Computed values

[DD-r²SCAN] monoclinic ZrO2 (space group P21/c), Rh on Zr's site, net spin 1 μB at charge -2 and 0 μB at charge -3 (remark: one charge is never the lowest (negative U); such values missed their lab check): relaxation energy (charge -2, from the geometry of charge -3) = 0.95 eV, Huang Rhys factor (charge -2, from the geometry of charge -3) = 25, effective phonon energy (charge -2, along the -2/-3 configuration coordinate) = 31 meV, relaxation energy (charge -3, from the geometry of charge -2) = 0.90 eV, Huang Rhys factor (charge -3, from the geometry of charge -2) = 23, effective phonon energy (charge -3, along the -2/-3 configuration coordinate) = 31 meV